Computed values

2H-MoS2, Sn substitutional on S (Sn_S); DD-RSH-CAM; shortest Sn–Mo bond length, q = +1: 3.00 Å; off-center distance of the Sn dopant, charge state +1: 0.77 Å; shortest Sn–Mo bond length, q = 0: 2.94 Å; off-center distance of the Sn dopant, charge state 0: 0.66 Å; shortest Sn–Mo bond length, q = -1: 2.84 Å; off-center distance of the Sn dopant, charge state -1: 0.55 Å